Task: estimate the harmonic transition-state theory on RPBE//rev-vdW-DF2 result for the reaction Ni(dmap)* → Ni(CH3N(CH3)CH2C(CH3)O)* + H* on Ni-terminated δ-Ni2Si(100) (axes b < a < c) (dmap: 1-dimethylamino-2-propoxide).
Answer: log10 of the forward rate coefficient in s⁻¹ at 200 °C 6.3, log10 of the forward rate coefficient in s⁻¹ at 300 °C 7.6, log10 of the forward rate coefficient in s⁻¹ at 400 °C 8.6 and lg(k_rev/s⁻¹) at 300 °C, site-normalised, unit coverages 9.7